First-principles data

Formula, Symmetry, Theory, Remark, Result
monoclinic LaAsO₃, P2₁/m, DFT-r2SCAN, -, "square root of the a-axis mean-square displacement of O at 298 K 0.093 angstrom; RMS atomic displacement (O, b axis, 298 K) 0.115 angstrom; rms thermal displacement of O atoms parallel to c at 298 K 0.101 angstrom"
AgZn2GaSe4, I-42m, DFT-r2SCAN, -, electron Fröhlich parameter αe 0.307; polaron binding energy E_pol (electron) 8.9 meV; effective mass of the electron polaron 0.12 m_e; hole Fröhlich coupling constant 0.731; hole polaron stabilization energy 21 meV; average longitudinal optical (LO) phonon energy 29 meV
tetragonal HgCu₂CaBa₂O₆, P4/mmm, DFT-r2SCAN, without LO-TO splitting, highest Γ-point phonon frequency 637 cm⁻¹
tetragonal GaCu₂Ca₅, I4/mcm, DFT-r2SCAN, -, Tc with μ* = 0.10 0.00 K; Tc with μ* = 0.16 0.00 K